Calculated properties

optB88-vdW//rev-vdW-DF2 predicts that the elementary step Ru(CO)3* + * → Ru(CO)2* + CO* on Ru(0001) (remark: this method puts whole depositions too far uphill) has a reaction energy (each species adsorbed separately) of -0.08 eV.
rev-vdW-DF2 predicts that the elementary step CoH(PF3)4* + H* → Co(PF3)4* + H2* on Co/Si-terminated CoSi(100) (remark: this method puts whole depositions too far uphill) has a reaction energy (each species adsorbed separately) of -0.31 eV.
r²SCAN+rVV10//rev-vdW-DF2 gives the elementary step NH2* + * → NH* + H* on Mo(111) (remark: not checked against measurements) a reaction energy (each species adsorbed separately) of -0.28 eV.
RPBE//rev-vdW-DF2 predicts that the reaction N2H4* + F* → NH2NH* + HF* on W(110) (remark: not checked against measurements) has a reaction energy (each species adsorbed separately) of 0.22 eV.
optB88-vdW//rev-vdW-DF2 predicts that the surface reaction CH2C(C)CH* → CH2CC* + CH* on the N termination of ε-phase TaN(10-11) (remark: not checked against measurements) has a reaction energy (each species adsorbed separately) of -1.44 eV.
r²SCAN+rVV10//rev-vdW-DF2 gives the surface dissociation step Ti(NH3)F3* + * → Ti(NH3)F2* + F* on N/Ti-terminated TiN(100) (remark: this method puts whole depositions too far uphill) a reaction energy (each species adsorbed separately) of 0.63 eV.
r²SCAN+rVV10 gives the reaction SiMe2(NMe2)2 → SiMe2(NMe2)* + NMe2* (SiMe2(NMe2)2 = bis(dimethylamino)dimethylsilane) on clean Pt(111) surface (supercell area of 1.07 nm²) (remark: not checked against measurements; its electronic state is in doubt) a reaction energy (from the separated reactants to the adsorbed products, with the surface annealed) of -2.64 eV.
r²SCAN+rVV10//rev-vdW-DF2 predicts that surface decomposition of TiH(CH3)Cl2* to Ti(CH3)Cl2* + H* on the Al termination of Al3Ti(110) (remark: this method puts whole depositions too far uphill; may include the slab's own magnetism) has a reaction energy (each species adsorbed separately) of 0.31 eV.